Sc8Ge3Te4S [R-3m] was studied in r²SCAN, where its calculated fundamental gap including spin–orbit effects equals 0.00 eV.

Within r²SCAN, ScZn2 [P63/mmc] is found to have a Bader volume averaged over Sc sites of 12.4 Å³ and a Bader volume averaged over Zn sites of 18.6 Å³.

Y4PTeSe2 [P2/m] was studied in r2SCAN+rVV10, where its imaginary part of the interband dielectric function at 0.5 eV equals 58, its imaginary part of the interband dielectric function at 0.75 eV equals 13, its imaginary part of the interband dielectric function at 1 eV equals 5.7, its imaginary part of the interband dielectric function at 1.25 eV equals 7.1, its imaginary part of the interband dielectric function at 1.5 eV equals 15 and its imaginary part of the interband dielectric function at 2 eV equals 4.1.

Sr2MgPd2 [C2/m] was studied in r²SCAN, where its Mg-site Vzz equals 0.09 ×10²¹ V/m², its EFG asymmetry (Mg) equals 0.15, its size of the Mg NMR quadrupolar coupling CQ equals 0.423 MHz and its max. NQR freq. (Mg) equals 0.126 MHz.

Within r²SCAN, Sc5Pt2Sb [I4/mcm] is found to have a number of interstitial electrons per formula unit of 0.19.

RaLaCuO2(BO3) [P4bm] was studied in r2SCAN+U, where its Bader volume averaged over Ra sites equals 25.0 Å³, its Bader volume averaged over La sites equals 17.4 Å³, its Bader volume averaged over Cu sites equals 10.3 Å³, its Bader volume averaged over B sites equals 1.5 Å³ and its Bader volume averaged over O sites equals 13.3 Å³.

NiV2O6 [C2/c] was studied in r2SCAN+U, where its ratio of bulk modulus to shear modulus equals 1.97, its speed of longitudinal sound waves equals 5.74 km/s, its vt equals 3.16 km/s, its vm equals 3.52 km/s, its TD equals 445 K and its lower limit of lattice thermal conductivity equals 1.2 W/mK.

LaRu2Ge2B [P4/mmm] was studied in r²SCAN, where its V/N equals 16.4 Å3/atom.

TlCdRhCl6 [P312] was studied in r2SCAN+rVV10, where its mean net atomic charge of Tl from Bader analysis equals 0.80 e, its mean net atomic charge of Cd from Bader analysis equals 1.21 e, its mean net atomic charge of Rh from Bader analysis equals 1.03 e and its mean net atomic charge of Cl from Bader analysis equals -0.51 e.

Sc2CoAs [P21/m] was studied in r²SCAN, where its electronic DOS at the Fermi energy equals 0.27 per eV per atom.

ScRu5Al4 [P4/mmm] was studied in r²SCAN, where its dip position in the reflection spectrum equals 570 nm and its dip reflectance equals 29 %.

Co3InSnS2 [R-3m] was studied in GW (G₀W₀@HSE06), where its quasi-particle pole strength at the valence band top equals 0.74 and its quasiparticle renormalization factor Z at the CBM equals 0.69.

thiospinel MnSc2S4 was studied in r²SCAN, where its size of the Sc NMR quadrupolar coupling CQ equals 0.827 MHz, its max. NQR freq. (Sc) equals 0.177 MHz, its S-site Vzz equals 2.74 ×10²¹ V/m², its EFG asymmetry (S) equals 0.00, its size of the S NMR quadrupolar coupling CQ equals 4.60 MHz and its max. NQR freq. (S) equals 2.30 MHz.

ZrRhGe2 [Pbam] was studied in r²SCAN, where its R at λ = 450 nm equals 48 %, its R at λ = 550 nm equals 48 %, its R at λ = 633 nm equals 48 % and its R at λ = 650 nm equals 48 %.

Within r²SCAN, Ti8TaNb6 [R-3] is found to have a largest local spin moment inside an integration sphere of 0.38 Bohr magnetons.

Ba2Ag3AuGa4 [P-4m2] was studied in r²SCAN, where its elastic constant C11 equals 93.8 GPa, its elastic constant C12 equals 26.2 GPa, its elastic constant C13 equals 50.2 GPa, its elastic constant C33 equals 66.2 GPa, its elastic constant C44 equals 20.7 GPa and its elastic constant C66 equals 6.2 GPa.

MnPtHfO6 [P42nm] was studied in r2SCAN+U, where its m*_DOS (electrons) equals 1.2 m0, its effective conduction band density of states (300 K) equals 3.5e+19 cm^-3, its energy offset of the next same-spin conduction band equals 0.14 eV, its effective hole mass equals 3.4 m0, its hole density-of-states effective mass equals 3.7 m0 and its NV (300 K) equals 1.8e+20 cm^-3.

Within r²SCAN, Rh3ZnIn3 [R-3m] is found to have a V/N of 17.6 Å3/atom.

Within r²SCAN, Y2CoIrAl4 [Amm2] is found to have a minimum cobalt–aluminum bond distance d_min of 2.44 Å, a minimum iridium–aluminum bond distance d_min of 2.55 Å, a minimum yttrium–cobalt bond distance d_min of 2.79 Å and a minimum yttrium–iridium bond distance d_min of 2.85 Å.

C14H10HgN6S2 [C2/c] was studied in r2SCAN+rVV10, where its effective hole mass parallel to b equals 14 m0, its hole eff. mass (21° from bc-plane normal) equals 14 m0 and its m*h (18° off [10−1]) equals 33 m0.

Within r²SCAN, Ba2Ga3Al [Cm] is found to have a Drude plasma frequency of 2.11 eV, a root-mean-square Fermi velocity of 5.53 ×10⁵ m/s, a resistivity–mean free path product (ρλ) of 65.9 ×10⁻¹⁶ Ω m², a minimum plasma frequency of 1.57 eV, a largest principal plasma frequency of 2.57 eV and a best-axis ρλ of 47.6 ×10⁻¹⁶ Ω m².

Within r2SCAN with spin–orbit coupling, C16H18RuS2 [P-1] is found to have a valence-band spin splitting of 0.00 meV, a spin-splitting coefficient αVB of 0.00 eV Å, a spin-orbit-induced spin splitting in the conduction band of 0.00 meV and a conduction-band spin-splitting coefficient α of 0.00 eV Å.

Ti3O3N2 [Cm] was studied in r²SCAN, where its electron effective mass me* along the b direction equals 0.56 m0, its electron effective mass at 18° from [10−1] equals 5.9 m0 and its electron effective mass at 18° from [101] equals 6.7 m0.

Within r²SCAN, PuWO6 [R-3] is found to have a m*_DOS (electrons) of 2.3 m0, an effective conduction band density of states (300 K) of 8.6e+19 cm^-3, an energy offset of the next same-spin conduction band of 0.25 eV, an effective hole mass of 11 m0, a hole density-of-states effective mass of 12 m0 and a NV (300 K) of 9.9e+20 cm^-3.